DFT results

AFQMC on the volume (with the RPA's size correction) predicts that antiperovskite Mg$_{3}$SbN has an AFQMC bulk modulus of 85.4 GPa, a volume from auxiliary-field quantum Monte Carlo of 16.36 Å³/atom and an auxiliary-field quantum Monte Carlo correction to the volume of -0.2 %.
r2SCAN gives YB5O9 (P21/c) a magnetization M of 0.0 μB/atom.
r2SCAN predicts that Sc2ZrN3 (P-3m1) has a shear modulus of 174 GPa and an elastic modulus (E) of 416 GPa.
r²SCAN+rVV10 predicts that the (201) orthorhombic Sr(OH)$_{2}$ surface (Pnma) has a surface energy σ of 0.5 J/m^2.
HSE06 predicts that cubic ZnTa$_{2}$N$_{4}$ (Fd$\bar{3}$m) has a magnetization M of 0.0 μB/atom.
r2SCAN predicts that BaNb4O6 (P4/mmm) has a volume per atom of 13 Å³/atom.
r2SCAN gives orthorhombic Ti$_{3}$WMo$_{2}$B$_{4}$ (Amm2) a ρ of 8.27 g/cm^3, an energy relative to the most stable decomposition products of 37 meV/atom, an E$_{coh}$ of 6.50 eV per atom and a DOS at E$_{F}$ of 0.34 per eV per atom.
G0W0 with spin-orbit coupling gives tetragonal Bi$_{2}$OSe$_{2}$ (P4/nmm) a calculated energy band gap of 0.7 eV.
PBEsol gives monoclinic SbSe$_{2}$ (C2/m) (compare: mixture) a V$_{PBEsol}$ of 26.13 Å³/atom and an energy of formation ΔE$_{f}$ (GGA-PBEsol) of -0.211 eV per atom.
HSEsol gives tetragonal Sr$_{2}$CuCrO$_{3}$S (P4/nmm) a max. atomic moment of 2.27 μ_B, a saturation magnetisation μ_0M_s of 0.00 T and a ferromagnetic stabilization energy relative to the lowest competing magnetic order of -17 meV per magnetic atom.
derived from the RPA on the spins' coupling (on r²SCAN+U's orbitals) predicts that rhombohedral MnPtF$_{6}$ (R$\bar{3}$) has an energy gain of the best antiparallel spin arrangement over parallel alignment in the random phase approximation of -0.8 meV per magnetic atom.
r2SCAN predicts that orthorhombic Y$_{3}$Cu (Pnma) has a K$_{0}$ of 49 GPa.
r2SCAN predicts that triclinic BaP$_{8}$ (P$\bar{1}$) has a K$_{0}$ of 41 GPa.
r2SCAN gives monoclinic AlTiNbO$_{6}$ (Pc) an E$_{form}$ of -3.2 eV per atom.
r2SCAN predicts that triclinic CdSnGeAsP (P1) has an E$_{form}$ of -0.1 eV per atom.
r²SCAN+rVV10 gives orthorhombic BaCdS$_{2}$ (Pnma) a ρ of 4.95 g/cm^3, an energy relative to the most stable decomposition products of 13 meV/atom and an E$_{coh}$ of 4.05 eV per atom.
diffusion Monte Carlo on cohesion (with LDA's fixed nodes) predicts that monoclinic Sr$_{2}$(CN$_{2}$)Cl$_{2}$ (C2/m) has an E$_{coh}$ (DMC) of 5.17 eV per atom.
a photovoltaic cell's simulation (drift-diffusion, with HSE06's gap and AMSET on r²SCAN's bands) gives SiTe (Cmc21) a laser power converter efficiency at a wavelength of 520 nm of 16.0 %, a PV cell fill factor under monochromatic laser light at 520 nm of 74 %, a J$_{sc}$/P$_{in}$ (520 nm laser) of 405 mA/W and an open-circuit voltage under 520 nm laser illumination of 0.53 V.
r2SCAN gives rhombohedral Co12NdB6(01-12) surface (R-3m) a surface energy σ of 2.6 J/m^2.
r2SCAN gives Y4Au2O (I4/mmm) a volume per atom of 23 Å³/atom.
r2SCAN predicts that ScNi2Ge3 (I4/mmm) has a calculated energy band gap of 0.0 eV.
r²SCAN+rVV10 gives monoclinic RbSbS$_{3}$ (P2$_{1}$) a volume per atom of 29 Å³/atom.
HSE06 predicts that švenekite (CaH$_{4}$As$_{2}$O$_{8}$) has a calculated minimum vertical gap between the valence and conduction bands of 6.17 eV.
PBEsol predicts that the (111) triclinic TiV$_{5}$ surface (P$\bar{1}$) has a surface energy σ of 2.6 J/m^2.
r2SCAN gives wolframite-type MgMoO$_{4}$ a magnetization M of 0.0 μB/atom.
r2SCAN predicts that Ca2Cu7Al3 (P2/m) has a magnetization M of 0.0 μB/atom.
HSE06 predicts that rhombohedral Mg$_{2}$ZnWO$_{6}$ (R3) has a calculated energy band gap of 4.7 eV.
r²SCAN+U gives trigonal Al$_{2}$VF$_{9}$ (P$\bar{3}$m1) a volume per atom of 13 Å³/atom.
G0W0 with spin-orbit coupling predicts that tetragonal MgGa$_{2}$SiN$_{4}$ (I$\bar{4}$2m) has a calculated energy band gap of 4.6 eV.
LDA gives ScCoSi (Pnma) a ρ of 5.31 g/cm^3, an energy relative to the most stable decomposition products of -70 meV/atom and a DOS at E$_{F}$ of 0.51 per eV per atom.
G0W0 from r²SCAN (with r²SCAN's spin-orbit coupling added) predicts that monoclinic Ga$_{2}$AlAsTe$_{3}$ (Cm) has a calculated spin-orbit-corrected G0W0 minimum direct gap of 1.07 eV and a calculated energy difference between the lowest direct and fundamental quasiparticle gaps (G₀W₀ including spin–orbit coupling) of 0.00 eV.
r2SCAN predicts that the (21-30) surface of K3Sb (P63/mmc) has a surface energy σ of 0.3 J/m^2.